According to r2SCAN+D3(BJ), a neutral Au-on-Cs antisite defect (Au_Cs) in ordered Cs0.5K1.5AuSb in Pm (32-atom supercell, referenced to the pure elements) has a formation energy of 1.3 eV.
At the PET-OMAD-S (machine-learned potential) level, a neutral Ta-site vacancy (V_Ta) in TaW6Al in P4/mmm (32-atom supercell, referenced to the pure elements) shows a formation energy of 3.9 eV.
At the r2SCAN+rVV10 level, a neutral Co vacancy (next to 8 Co and 4 Ru) in Ru3Co5 in Cmm2 (32-atom cell, Ru-rich) (remark: doubtful: it includes the strain energy of another functional's geometry) shows a formation energy of 2.3 eV.
According to hybrid DFT (HSE06), neutral N at an interstitial site (N_i) in Au4In in C2/m (30-atom simulation cell, In-rich chemical potentials) (remark: doubtful: it includes the strain energy of another functional's geometry) has a formation energy of 3.7 eV.
At the DFT (PBEsol) level, a neutral In vacancy (next to 12 Cu and 4 In) in Cu8In3Sn in P3m1 (36-atom cell, from the pure elements) shows a formation energy of 0.4 eV.
At the DFT (PBEsol) level, a neutral S-on-Sn antisite defect (S_Sn) in SrSnS2F in P4/nmm (40-atom supercell, referenced to the pure elements) (remark: doubtful) shows a formation energy of 1.7 eV.
At the DFT (PBEsol) level, a neutral Ge-on-Pd antisite defect (Ge_Pd) in WPdNi2Ge2 in P4mm (24-atom supercell, referenced to the pure elements) shows a formation energy of 1.2 eV.
According to LAK, a neutral Si vacancy (site 4 of 4) in GeSi2 in Amm2 (36-atom cell, Ge-rich) (remark: doubtful: it includes the strain energy of another functional's geometry) has a formation energy of 3.4 eV.